Simulation summary

With PBEsol + transition-state theory with r2SCAN vibrations, we obtain for TiAl2 (#65) (0.2 at.% Ti excess, a < b) (remark: the same calculation in r2SCAN missed its lab check on diffusion in compounds; a lower path may exist) a Arrhenius activation energy at 300 °C of the net-transport (not tracer) diffusivity of Ti (along a) of 2.47 eV, a log10 of the net-transport (not tracer) diffusivity of Ti in cm²/s at 100 °C (along a) of -37.8, a log10 of the net-transport (not tracer) diffusivity of Ti in cm²/s at 300 °C (along a) of -26.1 and a log10 of the net-transport (not tracer) diffusivity of Ti in cm²/s at 400 °C (along a) of -22.9.
Calculations on TiAl3 (#139) (D0_22 structure, 0.2 at.% excess Al) with PBEsol + transition-state theory with r2SCAN vibrations (remark: the same calculation in r2SCAN missed its lab check on diffusion in compounds) yield a Arrhenius activation energy at 300 °C of the net-transport (not tracer) diffusivity of Ti (in the basal plane) of 3.24 eV, a log10 of the net-transport (not tracer) diffusivity of Ti in cm²/s at 100 °C (in the basal plane) of -45.9, a log10 of the net-transport (not tracer) diffusivity of Ti in cm²/s at 300 °C (in the basal plane) of -30.7 and a log10 of the net-transport (not tracer) diffusivity of Ti in cm²/s at 400 °C (in the basal plane) of -26.4.
With r2SCAN + transition-state theory with r2SCAN vibrations, we obtain for TiSi2 (Cmcm) (0.2 at.% excess Ti) (remark: this method missed its lab check on diffusion in compounds; leaves out a mechanism that could be faster; a lower path may exist) a Arrhenius activation energy at 300 °C of the net-transport (not tracer) diffusivity of Ti (along b) of 5.95 eV, a log10 of the net-transport (not tracer) diffusivity of Ti in cm²/s at 100 °C (along b) of -76.2, a log10 of the net-transport (not tracer) diffusivity of Ti in cm²/s at 300 °C (along b) of -48.3, a log10 of the net-transport (not tracer) diffusivity of Ti in cm²/s at 400 °C (along b) of -40.5, a prefactor of the net-transport (not tracer) diffusivity of Ti (along b) of 10000 cm²/s and an activation volume of the net-transport (not tracer) diffusivity of Ti (along b) of 2.16 atomic volumes.